glassy InGaZnO4, Zn atom (bonded to 4 O at 1.97 to 2.00 Å), pristine, quenched model 2
functional: LAK on r2SCAN geometries
remark: such values missed their lab check; a learned potential made the glass; the sign means little, as η is near 1
⁶⁷Zn C_Q: -9.2 MHz

wurtzite AlN, substitutional manganese on the aluminum site (Mn_{Al})
functional: DD-RSH-CAM
remark: this method missed its lab check on levels
full width at half maximum of the emission band at 300 K for electron capture at charge 0: 0.69 eV

amorphous oxide with a metal composition of In:Ga:Zn = 4:2:3, O atom (bonded to 3 In and 1 Zn; 2.67 Å from the defect) at an O vacancy holding one H (charge -1; as H on metal; the missing O was bonded to 1 In, 1 Ga and 2 Zn; nearest metals In at 1.4 Å, In at 2.1 Å, In at 2.1 Å, Zn at 3.0 Å and Ga at 3.4 Å)
functional: HSE06 on r2SCAN geometries
remark: such values missed their lab check; a learned potential made the glass; metals trap two of the electrons, and in HSE06 such forms are almost never as stable as charge +1
¹⁷O quadrupole coupling constant (C_Q): 3.10 MHz

Mo(CH3)F5* + H* → MoF5* + CH4* on Mo(110)
functional: harmonic transition-state theory on r2SCAN+rVV10//rev-vdW-DF2
remark: the same calculation in rev-vdW-DF2 missed its lab check on barriers; only an estimate, as no saddle converged; a reactant or product has no intact minimum
log10 of the reverse reaction rate per site in s⁻¹ at unit coverages and 300 °C: -2.8

4H-CSi, substitutional fluorine on the carbon site (F_{C}), 4H polytype, charge +2, spin 1/2, on the quasi-cubic site of C, about Cs symmetry, nucleus: Si with 3 C at 1.82 to 1.85 Å and 1 F at 1.87 Å, 3.52 Å from the atom with the most spin
functional: HSE06
remark: this charge is never the stable one; the isotropic part lacks core polarization
²⁹Si A-tensor principal component of least magnitude: -9.12 MHz
median-magnitude eigenvalue of A(²⁹Si): -9.33 MHz
largest-magnitude principal value of the ²⁹Si hyperfine tensor: -26.7 MHz

amorphous SiO2 with 4.1 OH per nm², reaction O-H* + RuCpEt(CO)2 → O-RuEt(CO)2* + CpH (RuCpEt(CO)2 = dicarbonyl(cyclopentadienyl)(ethyl)ruthenium), 1.45 nm² cell, gas at 10 Pa
functional: transition-state theory on optB88-vdW//r2SCAN+rVV10
remark: r2SCAN+rVV10 missed its lab check on sticking probabilities; one patch of a glass that a learned potential made; the adsorbed and transition states count from slightly different forms of the surface; the reference surface relaxed to a lower form; the slab has a lower form; with estimated vibrations
decadic logarithm of the rate coefficient in s⁻¹ for reaction out of the adsorbed state at 250 °C: 0.9

reaction Ru(Cp)* → Ru(cyclo[CCHCHCHCH])* + H* on Al-terminated RuAl(100)
functional: RPBE//rev-vdW-DF2
remark: this method puts whole depositions too far uphill
reaction energy relative to isolated adsorbed species, without coadsorbate interactions: 1.12 eV

the reaction H2* + F* → HF* + H* on Si-terminated MnP-type RhSi(011) (axes b < a < c)
functional: rev-vdW-DF2
remark: a lower path, on which other bonds change too, may exist
transition-state H–H bond length for the bond being broken: 1.10 Å
length of the forming H-F bond in the transition state: 1.16 Å
absolute value of the transition-state imaginary frequency, frozen slab: 973 1/cm
net Bader charge of the adsorbate at the transition state: -0.78 e
change in forward activation energy on including zero-point energy: 0.02 eV

α-Al2O3 [R-3c], F on O's site next to interstitial H, charge -1, spin 1/2, about C1 symmetry, nucleus: H with 1 Al at 1.58 Å, part of the defect, 2.17 Å from the atom with the most spin
functional: HSE06
remark: this charge is never the stable one
¹H principal hyperfine coupling constant (smallest in magnitude): 33.3 MHz
¹H principal hyperfine coupling constant (intermediate in magnitude): 37.6 MHz
¹H principal hyperfine coupling constant (largest in magnitude): 78.4 MHz

β-N4Si3, substitutional carbon on the silicon site paired with substitutional carbon on the nitrogen site (C_{Si}–C_{N}), charge +2, spin 1/2, on the N site with 3 Si at a mean 1.73 Å, about Cs symmetry, nucleus: C with 1 N at 1.44 Å, 1 C at 1.47 Å and 1 Si at 1.95 Å, part of the defect and with the most spin
functional: HSE06
¹³C Fermi contact term a: 118 MHz
axial component b of the carbon-13 hyperfine tensor (A∥ = a + 2b): 78.8 MHz
atomic spin population (Voronoi partitioning): 0.765 electrons
Ns↑ − Ns↓ in the atom's PAW sphere: 0.031 electrons
Np↑ − Np↓ in the atom's PAW sphere: 0.429 electrons

CH3CHC(O)CHCHC* → CH2CHC(O)CHCHC* + H* on Rh(211)
functional: rev-vdW-DF2
remark: not checked against measurements
reaction energy relative to isolated adsorbed species, without coadsorbate interactions: -0.39 eV

w-AlN with 6.25% Zr and 2.08% compensating vacancies on the cation sublattice, (0001) film, εxx = εyy = -3%, single SQS cell (Al44Zr3N48)
functional: r2SCAN+rVV10
remark: not checked against measurements
unit-cell parameter a: 3.055 Å
c-axis lattice constant: 5.060 Å

Dy-doped rocksalt GaN with 25% of the cation sites substituted, cell and ions relaxed to zero stress, single Ga36Dy12N48 SQS cell
functional: HSE06 on r2SCAN+rVV10 geometries
remark: the same calculation in r2SCAN+rVV10 missed its lab check
ΔE relative to wurtzite: 591.3 meV per formula unit

the gas-phase dissociation PH2(NHMe) → PH2 + NHMe
functional: r2SCAN-D4//ωB97X-D3(BJ)
remark: not checked against measurements
bond dissociation energy at 0 K: 2.75 eV

amorphous TiO2 with 4.1 OH per nm², reaction O-H* + Hf(NMe2)4 → O-Hf(NMe2)3* + HNMe2 (Hf(NMe2)4 = tetrakis(dimethylamido)hafnium) at a full inhibitor layer of 3-hexyne (bound by hexyne + H* → C6H11*; 2.7 per nm²), 1.46 nm² cell
functional: r2SCAN+rVV10
remark: an unconfirmed saddle; one patch of a glass that a learned potential made
Bader partial charge on the reacting H atom in the transition-state structure: 0.55 e
Bader partial charge on the reacting Hf atom in the transition-state structure: 2.44 e
Bader partial charge on the reacting N atom in the transition-state structure: -1.24 e

CInLa3 [Pm-3m], r²SCAN geometry
functional: r2SCAN + SOC + Boltzmann transport with a constant mean free path
remark: the same calculation in r2SCAN missed its lab check
ordinary RH (295 K, B → 0): 9.06 ×10⁻¹⁰ m³/C

surface dissociation step CH3CH* + * → CH2CH* + H* on Al/Sc-terminated Al3Sc(111)
functional: optB88-vdW//rev-vdW-DF2
remark: the same calculation in rev-vdW-DF2 missed its lab check
Ea from the adsorbed reactant: 1.11 eV

pristine (10-10)-oriented slab of wurtzite-phase ZnO, N atom (in C6H18HfN3; bonded to 2 C and Hf, and to Zn of the surface; one of 2 alike) of the adsorbed product of the step Hf(NMe2)4 → Hf(NMe2)3* + NMe2*, surface coverage 0.75 nm⁻²
functional: r2SCAN on r2SCAN+rVV10 geometries
remark: the product may have lower forms
ground-state Bader charge of N: -1.25 e
net Bader charge of the core-ionized nitrogen atom, core-hole charge included: -1.20 e
increase in the adsorbate's Bader electron population with the core hole (an overestimate of the charge transfer): 0.27
spread of initial-state N 1s binding-energy shifts over like sites (maximum minus minimum): 0.08 eV

monoclinic (P21/c) Hf0.5Zr0.5O2 with Gd on 6.25% of the cation sites and Ta on 6.25% of the cation sites, stress-free, one quasi-random Hf14Zr14Gd2Ta2O64 cell
functional: r2SCAN+rVV10
one third of the trace of the static dielectric tensor at fixed strain: 19.2
smallest principal component of the clamped static dielectric tensor: 15.5
middle principal static relative permittivity at fixed strain: 20.2
maximum principal value of the clamped static dielectric tensor (constant strain): 21.8

clean W(110), reaction Hf(OiPr)4 → Hf(OiPr)3* + OiPr* (Hf(OiPr)4 = tetraisopropoxohafnium) at a full inhibitor layer of acetic acid (bound by AcOH → C2H3O2* + ½ H2; 7.4 per nm²), 1.48 nm² periodic slab, gas held at 10 Pa
functional: transition-state theory on r2SCAN+rVV10
remark: not checked against measurements; from a constrained structure, not a true saddle; with estimated vibrations
log₁₀ of the Arrhenius prefactor for the surface reaction starting from the adsorbed state, in s⁻¹, at 250 °C: 10.3
decadic logarithm of the rate coefficient in s⁻¹ for reaction out of the adsorbed state at 250 °C: -75.0

a shorted capacitor of polar (Pca21) Hf0.5Zr0.5O2 (001) between W(110) electrodes, 8 cation planes thick, ordered alloy, bcc W strained to fit the film, abrupt single-domain model, polarization counted from cubic fluorite, with 1/2 H added for each outermost cation at its top interface, at the top electrode
functional: PBEsol on r2SCAN+rVV10 geometries
remark: the same calculation in r2SCAN+rVV10 missed its lab check; includes any change in the interface's bonding
ΔΦB for electrons (P away from electrode − P toward electrode): 0.07 eV

Cl–Si(100)(2×1) with one Si–Cl bond per dimer atom, O atom (in C3H6O2; bonded to C, and to Si of the surface) of reacted EtCOOH (inserted into a surface Si-Si bond), surface coverage 0.85 nm⁻²
functional: HSE06 ΔSCF on r2SCAN+rVV10 geometries
remark: other products may be lower
O 1s XPS peak position on a binding-energy scale zeroed at the adsorbate-free surface's vacuum level and calibrated with one measured line: 537.20 eV

CH3N(CH3)CHO* → CH3N(CH3)CO* + H* on Cu(111)
functional: harmonic transition-state theory on optB88-vdW//rev-vdW-DF2
remark: the same calculation in rev-vdW-DF2 missed its lab check on barriers
log10 of the rate constant of the forward reaction in s⁻¹ at 200 °C: 1.8
log10 of the rate constant of the forward reaction in s⁻¹ at 300 °C: 3.7
log10 of the rate constant of the forward reaction in s⁻¹ at 400 °C: 5.1
log10 of the reverse reaction rate per site in s⁻¹ at unit coverages and 300 °C: 7.0
log₁₀ of the surface reaction probability per collision from the gas phase at 300 °C: -6.9

alpha-GaN, gallium antisite on the nitrogen site (Ga_{N}), charge +3, spin 1/2, about Cs symmetry, nucleus: Ga with 4 N at 1.92 to 1.96 Å, 4.63 Å from the atom with the most spin, mean of 2 alike
functional: DD-PBE0 on HSE06 geometries
remark: this charge is never the stable one; the sign means little, as η is near 1
⁶⁹Ga quadrupolar coupling constant CQ: 12.6 MHz

electron-attachment-induced cleavage of vapor-phase SbOF3 into neutral SbF3 and the atomic oxygen anion
functional: ωB97M-V//ωB97X-D3(BJ)
remark: not checked against measurements; unsure, as CCSD(T) disagrees
thermochemical onset at 0 K: 0.30 eV

amorphous In-Ga-Zn oxide (In:Ga:Zn = 1:3:2), O atom (bonded to 2 Ga and 1 Zn at 1.86 to 1.99 Å), defect-free, quenched sample 3
functional: LAK on r2SCAN geometries
remark: such values missed their lab check; a learned potential made the glass
¹⁷O quadrupole coupling constant (C_Q): 4.11 MHz

MoSi2, step running along the [3-31] direction on the (110) facet, C11b structure, unreconstructed, one layer high, from the vicinal (3 2 -3) surface with terraces 5.6 Å wide, mean over the Si atoms with 6 neighbours within 3.13 Å
functional: PBEsol
outward displacement from the bulk position normal to the vicinal surface: -0.09 Å
average bond length change relative to bulk: -0.9 %

initially bare CoSi2(111), ending in a Si-Co-Si trilayer, after adsorbing 8.2 H per nm², removal of one surface atom as Co(g), 1.10 nm² supercell
functional: r2SCAN+rVV10
remark: not checked against measurements; an upper bound
energy required for removal at the least strongly held site found, any ligands being taken from the surface: 6.92 eV

bilayer of WSSe (S-W-Se from the bottom) on WSSe (Se-W-S from the bottom) midway between AbA BaB and AbA CbC stacking, sites labeled bottom to top, uppercase for anions and lowercase for cations
functional: HSE06-D3(BJ) on r2SCAN+rVV10 geometries
remark: not checked against measurements; sensitive to the layer spacing, which this method didn't relax
relative energy with respect to AbA BaB stacking: 30.18 meV per unit cell

N on O's site in amorphous In-Ga-Zn oxide (In:Ga:Zn = 2:1:3), at an O site originally bonded to Ga at 1.89 Å, In at 2.09 Å, In at 2.19 Å
functional: HSE06 (relaxed in HSE06)
remark: a learned potential made the glass; not checked against measurements, and a related check on crystals missed; one site in one model; may include the glass's own relaxation
effective correlation energy U_eff: -0.02 eV

amorphous In-Ga-Zn oxide (In:Ga:Zn = 4:1:1), O atom (bonded to 3 In and 1 Zn at 1.97 to 2.16 Å), defect-free, quenched sample 3
functional: r2SCAN with semicore states
remark: such values missed their lab check; a learned potential made the glass
¹⁷O quadrupole coupling constant (C_Q): 2.05 MHz

gaseous GeOBr2⁻, doublet, anion of: dibromooxogermanium
functional: ωB97X-D3(BJ)
internuclear separation R(Ge–O): 1.668 Å
center-to-ligand Ge-Br separation: 2.437 Å
angle Br-Ge-Br: 101 °
angle between the Ge–Br and Ge–O bonds: 114 °